First-principles data

Crystal  Functional  Remark  Barrier for exchange with a surface atom [eV]
single Ru adatom on Al(1 ML, pseudomorphic)/Cu(111)  RPBE  not checked against measurements; the adatom is metastable, as it's lower once it enters or rearranges the surface; it may sink or react before it hops; the adatom is partly embedded, or the surface buckles under it; the added element's arrangement is assumed  0.007